Relaxed structures from a DFT study of these cases:
- tricarbonyl(trimethylenemethane)ruthenium adsorbed on a full inhibitor layer of phenol (bound by phenol + OH* → C6H5O* + H2O; 4.1 per nm²) on amorphous SiO2 with 4.1 OH per nm²
- the reaction [C6H5O]* + Ru(tmm)(CO)3 → [C6H5O]Ru(tmm)(CO)2* + CO (Ru(tmm)(CO)3 = tricarbonyl(trimethylenemethane)ruthenium) at a full inhibitor layer of phenol (bound by phenol + OH* → C6H5O* + H2O; 4.1 per nm²) on amorphous SiO2 with 4.1 OH per nm²
- tricarbonyl(trimethylenemethane)ruthenium adsorbed on a full inhibitor layer of phenol (bound by phenol + OH* → C6H5O* + H2O; 4.1 per nm²), less one molecule per cell, on amorphous SiO2 with 4.1 OH per nm²
- the reaction O-H* + Ru(tmm)(CO)3 → O-Ru(CO)3(tmm·H)* (Ru(tmm)(CO)3 = tricarbonyl(trimethylenemethane)ruthenium) at a full inhibitor layer of phenol (bound by phenol + OH* → C6H5O* + H2O; 4.1 per nm²), less one molecule per cell, on amorphous SiO2 with 4.1 OH per nm²
- the reaction [C6H5O]* + Ru(tmm)(CO)3 → [C6H5O]Ru(tmm)(CO)2* + CO (Ru(tmm)(CO)3 = tricarbonyl(trimethylenemethane)ruthenium) at a full inhibitor layer of phenol (bound by phenol + OH* → C6H5O* + H2O; 4.1 per nm²), less one molecule per cell, on amorphous SiO2 with 4.1 OH per nm²
- the reaction Ru(tmm)(CO)3 → Ru(tmm)(CO)2* + CO (Ru(tmm)(CO)3 = tricarbonyl(trimethylenemethane)ruthenium) at a full inhibitor layer of phenol (bound by phenol + OH* → C6H5O* + H2O; 4.1 per nm²), less one molecule per cell, on amorphous SiO2 with 4.1 OH per nm²

They can include metastable forms and reference structures, such as a clean host or a free molecule. Learned potentials proposed many of the starting structures, and made any amorphous part.

A slab (C42H42O62RuSi29), relaxed in r2SCAN+rVV10 with the first 34 atoms held:
176
Lattice="12.0481 0 0 -0.1842 12.0409 0 0 0 30" pbc="T T F"
H 6.495 8.504 6
H 1.397 2.37 6.221
H 5.891 4.253 6.189
H 11.44 11.547 6.235
O 0.269 11.591 6.618
O 0.771 2.226 6.933
O 8.161 3.645 7.092
H 10.633 4.226 7.212
Si 6.606 3.958 7.436
Si 6.571 8.685 7.449
Si 0.771 0.764 7.654
O 7.192 10.182 7.744
H 2.94 4.14 7.884
Si 9.444 3.98 8.027
O 5.941 2.668 8.148
O 7.549 7.546 8.092
O 5.076 8.57 8.086
O 2.237 0.405 8.21
O 6.488 5.182 8.481
O 9.145 0.083 8.704
O 11.695 0.874 8.784
O 9.067 5.368 8.81
O 3.884 10.753 8.875
O 9.703 2.679 8.951
Si 7.654 6.183 8.968
Si 7.948 10.878 9.001
Si 3.326 0.06 9.346
Si 10.2 1.178 9.301
Si 4.285 9.267 9.312
O 8.806 9.659 9.647
O 2.968 8.441 9.835
O 6.863 11.426 10.101
O 5.329 9.28 10.562
O 2.308 11.819 10.685
Si 2.996 4.307 9.328
O 2.977 5.899 9.478
O 4.467 1.169 9.661
Si 5.351 2.526 9.668
O 4.365 3.756 9.983
O 1.783 3.604 10.141
O 7.327 6.436 10.522
Si 2.828 7.033 10.589
O 6.486 2.649 10.837
O 10.278 1.059 10.904
Si 9.234 9.493 11.207
O 1.37 6.835 11.28
O 11.696 3.209 11.483
O 10.718 10.028 11.481
Si 1.252 3.323 11.646
O 4.123 7.031 11.58
O 9.006 3.173 11.72
O 9.039 7.978 11.709
Si 7.119 11.465 11.707
Si 10.404 2.345 11.893
Si 7.707 7.083 11.941
Si 4.974 8.39 11.917
Si 7.576 2.46 12.025
Si 2.003 0.325 12.127
O 7.849 0.873 12.117
O 8.242 10.397 12.088
O 1.995 1.969 12.211
O 0.283 11.946 12.3
O 6.43 7.952 12.478
O 1.522 4.615 12.615
Si 1.051 6.177 12.736
O 5.895 11.139 12.715
Si 11.433 10.699 12.767
O 3.954 9.227 12.867
O 8.092 5.941 13.027
H 6.061 5.067 13.337
O 11.567 6.235 13.315
O 0.38 9.531 13.275
O 2.702 11.597 13.265
O 10.638 1.871 13.402
H 3.94 3.889 13.365
O 7.181 2.865 13.553
O 1.816 7.23 13.726
O 10.378 11.297 13.861
Si 3.347 10.264 13.954
C 4.13 4.647 14.117
C 5.343 5.317 14.099
Si 1.106 8.563 14.344
Si 5.932 11.295 14.342
Si 10.257 0.741 14.487
Si 8.212 6.162 14.634
O 6.106 0.816 14.695
Si 11.136 6.697 14.834
O 8.721 1.038 14.894
Si 7.319 1.87 14.85
O 9.557 7.048 14.881
O 4.556 10.693 14.917
O 2.301 9.482 14.96
O 7.197 10.51 14.985
H 2.243 4.401 15.121
C 3.187 4.932 15.092
C 5.628 6.279 15.066
O 6.851 6.934 15.113
O -0.086 8.03 15.296
O 8.402 4.792 15.482
O 11.287 0.978 15.708
O 11.588 5.493 15.831
H 4.596 3.15 16.011
C 3.465 5.908 16.037
C 4.674 6.591 16.03
H 8.738 8.737 16.007
O 7.145 2.561 16.282
C 7.469 10.416 16.337
H 9.998 3.28 16.802
H 2.729 6.122 16.797
H 4.89 7.346 16.776
C 8.294 9.379 16.75
H 3.937 11.828 16.81
C 8.525 4.819 16.873
H 6.451 0.054 16.978
H 1.373 1.43 17.011
C 4.902 2.949 17.027
C 11.35 0.921 17.07
H 0.896 3.796 17.177
C 11.828 5.61 17.184
H 7.051 6.349 17.248
H 5.164 9.61 17.246
C 6.215 2.594 17.285
C 6.927 11.291 17.272
H 9.3 0.375 17.395
C 9.416 3.926 17.447
H 10.736 7.441 17.462
C 0.532 1.199 17.653
C 7.761 5.66 17.677
Ru 2.407 9.551 17.717
C 3.388 11.619 17.718
C 0.523 4.608 17.788
C 0.536 9.83 17.793
C 10.252 0.601 17.856
H 2.999 3.413 17.881
C 11.303 6.652 17.938
O 11.46 9.914 18.022
H 2.952 0.372 18.098
C 4.012 3.088 18.084
C 8.515 9.177 18.105
C 4.571 9.522 18.144
C 2.424 7.818 18.398
H 9.13 8.348 18.426
C 6.635 2.324 18.582
C 3.874 10.661 18.641
C 7.166 11.083 18.625
H 7.667 2.05 18.755
C 9.554 3.88 18.824
H 4.884 8.759 18.848
C 0.661 1.155 19.034
O 2.685 6.901 19.05
C 7.912 5.607 19.059
C 7.948 10.022 19.05
C 10.398 0.555 19.236
C 0.711 4.632 19.162
H 10.262 3.188 19.257
C 11.494 6.662 19.312
H 6.701 11.751 19.341
C 4.422 2.846 19.389
H 1.623 1.374 19.485
C 5.734 2.451 19.629
H 1.282 3.841 19.634
C 8.807 4.722 19.638
C 2.893 10.297 19.645
H 7.31 6.265 19.675
H 9.54 0.297 19.844
C 11.621 0.83 19.834
C 0.165 5.649 19.932
H 11.074 7.474 19.895
H 2.205 11.059 19.994
H 8.121 9.854 20.107
H 3.732 2.977 20.214
H 3.15 9.532 20.37
H 6.068 2.259 20.643
H 8.927 4.686 20.715
H 11.725 0.79 20.911
H 0.317 5.666 21.004

A slab (C37H38O63RuSi29), relaxed in r2SCAN+rVV10 with the first 34 atoms held:
168
Lattice="12.0481 0 0 -0.1842 12.0409 0 0 0 30" pbc="T T F"
H 6.495 8.504 6
H 1.397 2.37 6.221
H 5.891 4.253 6.189
H 11.44 11.547 6.236
O 0.269 11.591 6.618
O 0.771 2.226 6.933
O 8.161 3.645 7.092
H 10.633 4.226 7.212
Si 6.606 3.958 7.436
Si 6.571 8.685 7.449
Si 0.771 0.764 7.654
O 7.192 10.182 7.744
H 2.94 4.14 7.884
Si 9.444 3.98 8.027
O 5.941 2.668 8.148
O 7.549 7.546 8.092
O 5.076 8.57 8.086
O 2.237 0.405 8.21
O 6.488 5.182 8.481
O 9.145 0.083 8.704
O 11.695 0.874 8.784
O 9.067 5.368 8.81
O 3.884 10.753 8.875
O 9.703 2.679 8.951
Si 7.654 6.183 8.968
Si 7.948 10.878 9.001
Si 3.326 0.06 9.346
Si 10.2 1.178 9.301
Si 4.285 9.267 9.312
O 8.806 9.659 9.647
O 2.968 8.441 9.835
O 6.863 11.426 10.101
O 5.329 9.28 10.562
O 2.308 11.819 10.685
Si 3.01 4.3 9.329
O 3.007 5.895 9.47
O 4.471 1.165 9.662
Si 5.36 2.517 9.663
O 4.377 3.746 9.99
O 1.796 3.597 10.147
O 7.3 6.469 10.512
Si 2.848 7.024 10.583
O 6.534 2.634 10.789
O 10.348 1.108 10.904
Si 9.207 9.48 11.211
O 1.41 6.778 11.302
O 10.69 10.027 11.467
O 11.744 3.275 11.58
O 4.134 7.035 11.586
Si 1.313 3.316 11.669
O 9.02 7.965 11.722
Si 7.117 11.48 11.712
O 9.041 3.178 11.794
Si 10.457 2.366 11.931
Si 7.669 7.094 11.947
Si 4.973 8.4 11.923
O 7.952 0.865 12.038
Si 7.605 2.436 11.989
Si 2.021 0.299 12.135
O 8.19 10.36 12.093
O 1.994 1.934 12.216
O 0.329 11.845 12.337
O 6.415 7.972 12.516
O 1.737 4.567 12.645
Si 1.201 6.109 12.774
Si 11.44 10.619 12.767
O 5.891 11.302 12.761
O 3.986 9.258 12.87
O 7.978 5.934 13.013
O 2.766 11.618 13.25
O 0.275 9.368 13.283
O 10.726 1.82 13.419
O 11.756 6.055 13.421
O 7.052 2.758 13.484
O 1.944 7.202 13.73
O 10.402 11.25 13.857
Si 3.357 10.28 13.96
H 5.838 4.733 14.1
Si 1.146 8.498 14.337
Si 5.927 11.304 14.404
Si 10.256 0.689 14.468
H 3.464 4.231 14.513
Si 8.449 5.887 14.559
O 8.709 0.996 14.797
Si 7.342 1.866 14.821
O 9.697 6.907 14.791
H 0.957 2.284 14.929
O 8.979 4.393 14.859
C 5.312 5.231 14.904
Si 11.259 6.544 14.905
O 2.265 9.514 14.888
O 7.177 10.391 14.874
O 6.165 0.772 14.964
O 4.543 10.705 14.953
C 3.974 4.945 15.149
H 9.534 9.545 15.339
O 0.055 7.872 15.365
C 1.257 1.518 15.636
H 3.341 2.032 15.609
O 7.301 6.436 15.567
H 8.683 4.009 15.698
C 5.974 6.144 15.72
O 11.01 0.852 15.894
C 2.584 1.382 16.031
O 11.602 5.381 15.987
O 7.275 2.845 16.121
C 7.621 10.063 16.129
C 0.291 0.68 16.188
C 3.29 5.574 16.183
C 8.932 9.612 16.233
H 2.245 5.346 16.366
C 5.296 6.798 16.744
C 2.945 0.422 16.97
C 3.955 6.513 16.966
C 10.978 4.951 17.129
C 0.459 11.743 17.112
H 9.505 6.528 17.244
H 5.783 10.482 17.175
H 3.979 0.332 17.28
H 0.293 3.309 17.293
C 6.81 10.143 17.257
C 6.935 2.407 17.396
H 5.833 7.518 17.35
H 5.224 3.696 17.459
H 10.456 8.881 17.539
C 9.435 9.24 17.47
H 11.731 11.103 17.517
C 1.789 11.623 17.5
H 8.605 1.067 17.56
C 11.481 3.802 17.731
C 9.882 5.612 17.681
H 3.427 7.029 17.759
H 1.094 8.662 17.899
C 7.724 1.47 18.047
C 5.813 2.961 17.997
H 0.794 6.856 18.037
H 2.073 10.864 18.22
C 0.818 7.822 18.527
C 7.325 9.761 18.491
C 8.634 9.309 18.607
C 9.265 5.085 18.811
C 10.861 3.294 18.865
H 8.401 5.595 19.222
C 7.37 1.074 19.331
H 11.249 2.388 19.316
C 5.472 2.553 19.281
C 9.744 3.924 19.404
H 6.688 9.821 19.365
C -0.042 8.044 19.648
H 9.03 9.009 19.57
O 4.118 9.653 19.703
H 0.405 10.169 19.747
H 7.979 0.339 19.843
H 4.595 2.975 19.754
C 6.246 1.609 19.949
C 3.275 8.953 20.039
H 11.776 5.926 20.051
O 3.216 5.108 20.168
H 9.246 3.509 20.271
C 2.734 6.135 20.312
C 0.155 9.289 20.325
C 11.818 6.911 20.498
Ru 1.828 7.805 20.525
H 5.972 1.293 20.947
H 11.67 9.467 21.251
H 11.275 7.039 21.426
C 2.03 7.93 22.425
O 2.113 8.019 23.563

A slab (C37H38O63RuSi29), relaxed in r2SCAN+rVV10 with the first 34 atoms held:
168
Lattice="12.0481 0 0 -0.1842 12.0409 0 0 0 30" pbc="T T F"
H 6.495 8.504 6
H 1.397 2.37 6.221
H 5.891 4.253 6.189
H 11.44 11.547 6.236
O 0.269 11.591 6.618
O 0.771 2.226 6.933
O 8.161 3.645 7.092
H 10.633 4.226 7.212
Si 6.606 3.958 7.436
Si 6.571 8.685 7.449
Si 0.771 0.764 7.654
O 7.192 10.182 7.744
H 2.94 4.14 7.884
Si 9.444 3.98 8.027
O 5.941 2.668 8.148
O 7.549 7.546 8.092
O 5.076 8.57 8.086
O 2.237 0.405 8.21
O 6.488 5.182 8.481
O 9.145 0.083 8.704
O 11.695 0.874 8.784
O 9.067 5.368 8.81
O 3.884 10.753 8.875
O 9.703 2.679 8.951
Si 7.654 6.183 8.968
Si 7.948 10.878 9.001
Si 3.326 0.06 9.346
Si 10.2 1.178 9.301
Si 4.285 9.267 9.312
O 8.806 9.659 9.647
O 2.968 8.441 9.835
O 6.863 11.426 10.101
O 5.329 9.28 10.562
O 2.308 11.819 10.685
Si 3.006 4.299 9.33
O 3.007 5.894 9.469
O 4.471 1.164 9.663
Si 5.358 2.518 9.662
O 4.372 3.744 9.99
O 1.79 3.599 10.147
O 7.304 6.465 10.515
Si 2.853 7.024 10.582
O 6.534 2.643 10.785
O 10.345 1.106 10.904
Si 9.204 9.478 11.213
O 1.417 6.786 11.303
O 10.688 10.019 11.473
O 11.739 3.271 11.587
O 4.138 7.034 11.585
Si 1.308 3.317 11.67
O 9.017 7.965 11.725
Si 7.115 11.481 11.713
O 9.041 3.177 11.796
Si 10.453 2.359 11.936
Si 4.974 8.401 11.924
O 7.942 0.87 12.032
Si 7.601 2.443 11.987
Si 7.669 7.09 11.952
Si 2.011 0.295 12.13
O 8.191 10.364 12.095
O 1.985 1.931 12.216
O 0.32 11.838 12.332
O 6.415 7.97 12.517
O 1.732 4.569 12.644
Si 1.199 6.113 12.769
Si 11.443 10.605 12.773
O 5.892 11.299 12.765
O 3.987 9.255 12.876
O 7.977 5.936 13.025
O 2.755 11.612 13.241
O 0.287 9.358 13.28
O 10.722 1.801 13.42
O 11.74 6.086 13.379
O 7.046 2.769 13.48
O 1.945 7.187 13.746
O 10.411 11.23 13.876
H 5.712 4.904 14.04
Si 3.347 10.279 13.958
Si 1.146 8.488 14.347
Si 5.913 11.314 14.408
Si 10.242 0.672 14.467
H 1.001 1.865 14.644
H 3.372 4.355 14.6
Si 8.468 5.858 14.565
O 8.688 0.971 14.765
Si 7.338 1.866 14.808
O 9.034 4.369 14.828
O 9.7 6.895 14.811
Si 11.266 6.536 14.883
O 2.261 9.513 14.894
O 7.149 10.394 14.91
O 6.148 0.787 14.959
C 5.275 5.26 14.965
O 4.52 10.731 14.951
C 3.959 4.949 15.291
H 3.352 1.682 15.428
O 0.046 7.866 15.365
C 1.242 1.313 15.545
O 7.336 6.354 15.611
H 9.498 9.612 15.562
H 8.737 3.96 15.654
O 10.955 0.849 15.913
O 11.657 5.328 15.895
C 6.032 6.021 15.852
C 2.553 1.226 16.002
O 7.315 2.845 16.108
C 7.524 10.121 16.203
C 0.22 0.72 16.281
C 8.835 9.707 16.411
C 3.396 5.398 16.481
H 2.367 5.16 16.724
C 5.48 6.483 17.041
C 11.162 4.914 17.1
H 5.613 10.539 17.105
C 2.843 0.566 17.189
H 0.55 3.33 17.183
C 4.164 6.167 17.35
H 9.62 6.419 17.286
C 6.638 10.233 17.272
C 7.074 2.395 17.402
C 0.497 0.052 17.468
H 3.865 0.515 17.544
H 5.177 3.386 17.469
H 8.947 1.356 17.557
C 11.769 3.81 17.689
C 10.091 5.549 17.73
H 6.093 7.082 17.703
C 9.263 9.416 17.699
H 10.287 9.1 17.861
C 1.625 12.027 17.919
C 5.89 2.777 18.014
H 0.784 9.045 18.013
H 11.542 11.657 18.028
C 8.025 1.627 18.058
H -0.111 7.444 18.191
H 3.739 6.523 18.279
C 0.623 8.137 18.582
C 7.08 9.935 18.555
C 8.39 9.529 18.777
C 11.297 3.333 18.905
C 9.624 5.055 18.944
H 1.837 11.529 18.858
C 5.653 2.369 19.321
C 7.771 1.226 19.365
H 11.769 2.465 19.351
H 8.785 5.545 19.422
C 1.698 7.614 19.362
H 2.75 9.506 19.423
H 6.391 10.03 19.386
C 10.222 3.95 19.537
H 4.73 2.66 19.809
H 0.631 5.782 19.829
H 8.727 9.302 19.781
H 8.506 0.623 19.884
C 6.59 1.593 19.998
C 2.54 8.597 19.971
C 1.363 6.497 20.188
H 9.846 3.566 20.477
H 3.306 8.27 20.664
O 11.688 11.403 20.73
Ru 0.459 8.458 20.805
C -0.045 10.301 20.768
H 2.104 6.121 20.883
H 6.399 1.279 21.017
C 10.747 7.778 21.11
O 9.707 7.349 21.323
C 0.995 8.403 22.64
O 1.363 8.359 23.722

A slab (C37H38O63RuSi29), relaxed in r2SCAN+rVV10 with the first 34 atoms held:
168
Lattice="12.0481 0 0 -0.1842 12.0409 0 0 0 30" pbc="T T F"
H 6.495 8.504 6
H 1.397 2.37 6.221
H 5.891 4.253 6.189
H 11.44 11.547 6.235
O 0.269 11.591 6.618
O 0.771 2.226 6.933
O 8.161 3.645 7.092
H 10.633 4.226 7.212
Si 6.606 3.958 7.436
Si 6.571 8.685 7.449
Si 0.771 0.764 7.654
O 7.192 10.182 7.744
H 2.94 4.14 7.884
Si 9.444 3.98 8.027
O 5.941 2.668 8.148
O 7.549 7.546 8.092
O 5.076 8.57 8.086
O 2.237 0.405 8.21
O 6.488 5.182 8.481
O 9.145 0.083 8.704
O 11.695 0.874 8.784
O 9.067 5.368 8.81
O 3.884 10.753 8.875
O 9.703 2.679 8.951
Si 7.654 6.183 8.968
Si 7.948 10.878 9.001
Si 3.326 0.06 9.346
Si 10.2 1.178 9.301
Si 4.285 9.267 9.312
O 8.806 9.659 9.647
O 2.968 8.441 9.835
O 6.863 11.426 10.101
O 5.329 9.28 10.562
O 2.308 11.819 10.685
Si 3.012 4.325 9.321
O 3.05 5.918 9.439
O 4.469 1.165 9.662
Si 5.349 2.522 9.658
O 4.361 3.744 9.987
O 1.78 3.68 10.151
O 7.388 6.415 10.567
Si 2.84 7.024 10.568
O 6.516 2.661 10.784
O 10.297 1.086 10.908
O 1.368 6.769 11.215
Si 9.208 9.478 11.215
O 10.689 10.064 11.422
O 11.727 3.252 11.515
O 4.102 7.035 11.599
O 9.031 3.192 11.706
Si 1.288 3.361 11.659
Si 7.121 11.475 11.698
O 9.008 7.983 11.786
Si 10.432 2.375 11.894
Si 4.955 8.405 11.914
Si 7.59 2.489 11.978
Si 7.676 7.061 12.04
Si 2.008 0.367 12.106
O 7.832 0.894 12.109
O 8.254 10.425 12.09
O 2.032 2.004 12.187
O 0.273 12.022 12.262
O 6.392 7.971 12.493
O 1.605 4.622 12.667
Si 1.063 6.167 12.695
Si 11.43 10.751 12.677
O 5.879 11.089 12.656
O 3.927 9.276 12.812
O 0.418 9.584 13.096
O 7.916 6.035 13.279
O 11.583 6.201 13.277
O 2.711 11.674 13.25
O 10.661 1.906 13.412
O 7.159 2.938 13.482
O 1.809 7.261 13.645
O 10.396 11.33 13.816
Si 3.347 10.319 13.902
Si 1.11 8.629 14.194
Si 5.929 11.263 14.278
H 5.379 5.84 14.378
O 6.151 0.789 14.525
Si 10.247 0.759 14.466
Si 7.285 1.902 14.738
H 4.727 3.308 14.716
Si 11.202 6.732 14.787
O 2.268 9.544 14.829
O 8.714 1.137 14.864
Si 8.125 6.296 14.919
O 7.211 10.493 14.905
O 4.544 10.731 14.89
O 9.644 6.92 14.987
O 11.922 8.163 15.119
H 3.069 5.638 15.235
C 5.022 6.506 15.157
O 7.176 7.588 15.316
H 2.368 2.988 15.387
H 0.84 11.344 15.373
C 3.722 6.403 15.636
H 9.524 9.607 15.594
C 4.483 2.878 15.681
C 5.878 7.462 15.707
O 11.131 1.003 15.791
O 11.898 5.677 15.829
O 7.934 5.13 15.966
O 6.827 2.576 16.145
C 3.164 2.695 16.066
C 7.735 10.634 16.16
H 10.076 4.395 16.337
H 9.522 2.723 16.416
C 9.007 10.119 16.394
C 0.634 11.534 16.417
C 5.509 2.468 16.529
C 3.265 7.248 16.637
C 5.418 8.311 16.71
C 11.858 0.382 16.754
C 10.038 3.506 16.953
H 2.258 7.163 17.014
H 6.023 11.63 17.009
H 11.063 3.185 17.141
C 0.215 5.943 17.122
H 6.093 9.04 17.127
H 2.161 10.227 17.132
H 1.259 4.09 17.22
C 4.12 8.199 17.172
C 7.029 11.262 17.183
C 2.862 2.134 17.302
H 11.288 7.859 17.319
C 1.381 10.922 17.414
H 1.834 1.972 17.599
C 9.578 10.269 17.649
C 5.214 1.918 17.772
C 0.978 4.978 17.766
C 11.905 7.112 17.796
H 10.58 9.894 17.826
C 5.638 5.025 17.918
H 8.019 2.138 18.044
H 3.779 8.856 17.966
C 11.611 0.69 18.09
Ru 7.574 5.151 18.137
C 3.89 1.759 18.155
O 4.526 5.028 18.167
H 10.802 1.36 18.344
C 9.374 3.771 18.257
C 7.684 7.039 18.294
H 6.018 1.61 18.423
C 7.611 11.387 18.44
H 10.42 5.619 18.582
C 8.304 2.966 18.673
O 7.812 8.104 18.682
C 8.889 10.904 18.676
C 1.14 11.217 18.751
C 9.67 4.95 18.97
C 0.329 0.089 19.081
H 3.659 1.319 19.118
C 1.397 5.178 19.071
C 0.295 7.309 19.101
H 7.051 11.857 19.24
H 2.009 4.421 19.549
H 1.731 10.745 19.527
H 0.018 8.225 19.611
H 8.057 2.88 19.725
C 1.065 6.349 19.745
H 9.343 11.008 19.653
C 7.152 5.132 19.928
H 9.556 4.972 20.048
H 0.131 0.329 20.12
H 1.405 6.511 20.761
O 6.864 5.139 21.038

A slab (C37H38O63RuSi29), relaxed in r2SCAN+rVV10 with the first 34 atoms held:
168
Lattice="12.0481 0 0 -0.1842 12.0409 0 0 0 30" pbc="T T F"
H 6.495 8.504 6
H 1.397 2.37 6.221
H 5.891 4.253 6.189
H 11.44 11.547 6.235
O 0.269 11.591 6.618
O 0.771 2.226 6.933
O 8.161 3.645 7.092
H 10.633 4.226 7.212
Si 6.606 3.958 7.436
Si 6.571 8.685 7.449
Si 0.771 0.764 7.654
O 7.192 10.182 7.744
H 2.94 4.14 7.884
Si 9.444 3.98 8.027
O 5.941 2.668 8.148
O 7.549 7.546 8.092
O 5.076 8.57 8.086
O 2.237 0.405 8.21
O 6.488 5.182 8.481
O 9.145 0.083 8.704
O 11.695 0.874 8.784
O 9.067 5.368 8.81
O 3.884 10.753 8.875
O 9.703 2.679 8.951
Si 7.654 6.183 8.968
Si 7.948 10.878 9.001
Si 3.326 0.06 9.346
Si 10.2 1.178 9.301
Si 4.285 9.267 9.312
O 8.806 9.659 9.647
O 2.968 8.441 9.835
O 6.863 11.426 10.101
O 5.329 9.28 10.562
O 2.308 11.819 10.685
Si 3.012 4.325 9.321
O 3.048 5.918 9.439
O 4.469 1.165 9.662
Si 5.35 2.523 9.659
O 4.363 3.745 9.986
O 1.782 3.677 10.15
O 7.388 6.414 10.566
Si 2.839 7.024 10.568
O 6.513 2.66 10.79
O 10.297 1.086 10.908
O 1.366 6.768 11.214
Si 9.208 9.477 11.215
O 10.688 10.063 11.425
O 11.725 3.255 11.51
O 4.101 7.035 11.599
O 9.029 3.192 11.705
Si 1.286 3.36 11.658
Si 7.121 11.475 11.698
O 9.009 7.982 11.784
Si 10.431 2.378 11.891
Si 4.956 8.403 11.913
Si 7.59 2.488 11.983
Si 7.677 7.06 12.038
Si 2.007 0.365 12.107
O 7.835 0.894 12.111
O 8.252 10.423 12.09
O 2.025 2.001 12.188
O 0.274 12.013 12.265
O 6.393 7.97 12.49
O 1.602 4.62 12.666
Si 1.062 6.166 12.696
Si 11.427 10.746 12.684
O 5.878 11.093 12.657
O 3.931 9.275 12.815
O 0.401 9.573 13.114
O 2.711 11.671 13.25
O 7.919 6.032 13.274
O 11.584 6.201 13.283
O 10.663 1.91 13.408
O 7.165 2.935 13.49
O 1.812 7.26 13.642
O 10.394 11.332 13.819
Si 3.349 10.318 13.902
Si 1.112 8.621 14.204
H 5.428 5.802 14.342
Si 5.931 11.263 14.28
O 6.163 0.787 14.533
Si 10.256 0.764 14.466
Si 7.295 1.9 14.748
H 4.739 3.29 14.733
Si 11.199 6.724 14.795
O 2.27 9.542 14.829
O 8.725 1.136 14.871
Si 8.127 6.303 14.913
O 7.209 10.484 14.903
O 4.543 10.737 14.89
O 9.641 6.935 14.979
C 5.042 6.464 15.111
O -0.11 8.141 15.143
H 3.109 5.552 15.16
O 7.169 7.592 15.301
H 2.383 2.954 15.401
H 0.853 11.349 15.37
C 3.739 6.332 15.569
H 9.524 9.595 15.58
C 4.497 2.857 15.697
C 5.866 7.445 15.667
O 11.155 1.015 15.781
O 11.86 5.646 15.835
O 7.935 5.14 15.964
C 3.179 2.665 16.08
O 6.843 2.568 16.16
C 7.738 10.62 16.157
H 9.997 4.314 16.311
C 9.011 10.105 16.384
C 0.642 11.533 16.413
C 5.525 2.452 16.545
H 9.506 2.631 16.514
C 3.249 7.168 16.562
C 11.868 0.384 16.749
C 5.37 8.292 16.654
H 2.241 7.056 16.928
C 10.001 3.468 16.988
H 6.03 11.614 17.016
C 0.215 5.888 17.121
C 4.07 8.145 17.102
H 6.019 9.045 17.072
H 2.16 10.218 17.131
H 11.038 3.196 17.181
H 1.183 3.995 17.178
C 7.037 11.245 17.184
C 2.879 2.101 17.315
H 11.375 7.842 17.354
C 1.381 10.913 17.412
H 1.853 1.933 17.612
C 9.589 10.254 17.635
C 0.952 4.888 17.739
C 5.232 1.897 17.786
C -0.081 7.064 17.813
H 10.592 9.879 17.806
C 5.612 5.023 17.91
H 3.701 8.795 17.888
C 11.614 0.686 18.085
H 7.989 2.156 18.125
Ru 7.547 5.178 18.129
C 3.909 1.729 18.168
O 4.501 5.009 18.16
H 10.807 1.358 18.339
C 9.343 3.792 18.28
C 7.632 7.069 18.256
H 6.036 1.588 18.437
C 7.627 11.371 18.437
H 10.39 5.65 18.533
O 7.738 8.142 18.628
C 8.274 3.004 18.727
C 8.906 10.889 18.666
C 1.133 11.203 18.749
C 9.641 4.999 18.948
C 1.408 5.057 19.037
C 0.324 0.077 19.077
H 3.68 1.286 19.13
C 0.393 7.23 19.109
H 7.071 11.84 19.242
H 2 4.273 19.492
H 1.719 10.727 19.526
H 0.165 8.151 19.634
H 9.366 10.994 19.64
C 1.137 6.233 19.728
H 8.024 2.954 19.781
C 7.124 5.19 19.921
H 9.54 5.057 20.026
H 0.121 0.313 20.116
H 1.505 6.372 20.737
O 6.839 5.218 21.031
